Calculated properties

## InGa2AsP2 (space group P4mm, #99)
r²SCAN results
electronic DOS in a window of about ±0.4 eV centered on the Fermi energy: 0.338 states/eV per atom

## NbMoSe4 (space group Pmmn, #59)
PBE+D3(BJ) results
remark: doubtful
electronic DOS in a window of about ±0.4 eV centered on the Fermi energy: 0.492 states/eV per atom

## WSiC2 (space group P6_3mc, #186), Al at the Si position, 1 out of 8
GGA-PBE results
electronic DOS in a window of about ±0.4 eV centered on the Fermi energy: 0.392 states/eV per atom

## SeS (space group P4/mmm)
PBE+D3(BJ) results
electronic DOS in a window of about ±0.4 eV centered on the Fermi energy: 0.526 states/eV per atom

## TaSi5C6 (space group P3m1), neutral Si-on-Ta antisite, 48-atom cell
GFN1-xTB (tight binding) results
electronic DOS in a window of about ±0.4 eV centered on the Fermi energy: 0.142 states/eV per atom

## rock-salt titanium nitride (space group Fm-3m, #225), Sn at the Ti position, 1 out of 16
TPSS results
electronic DOS in a window of about ±0.4 eV centered on the Fermi energy: 0.378 states/eV per atom

## 1T-platinum ditelluride, neutral missing Pt atom, 27-site supercell
PBE+D3(BJ) results
electronic DOS in a window of about ±0.4 eV centered on the Fermi energy: 0.440 states/eV per atom

## hexagonal dinickel phosphide
GGA-PBEsol results
electronic DOS in a window of about ±0.4 eV centered on the Fermi energy: 0.529 states/eV per atom

## TaWS2Se2 (space group P-6m2, #187), neutral missing Se atom, 24-site supercell
LDA results
remark: doubtful
electronic DOS in a window of about ±0.4 eV centered on the Fermi energy: 0.337 states/eV per atom

## LaCu2Si2 (space group I4/mmm, #139)
r²SCAN results
electronic DOS in a window of about ±0.4 eV centered on the Fermi energy: 0.262 states/eV per atom

## InSbSe3, neutral Sb-on-In antisite defect in a sheet, 20-site supercell
LDA results
electronic DOS in a window of about ±0.4 eV centered on the Fermi energy: 0.127 states/eV per atom

## Ni4MnCu3 (space group I4/mmm, #139), Pd at the Cu position (next to 4 Cu and 8 Ni), Pd doping level: 16.7%
GGA-PBEsol results
remark: doubtful
electronic DOS in a window of about ±0.4 eV centered on the Fermi energy: 0.958 states/eV per atom
electron spin polarization in an energy window around E_F: -25.75 %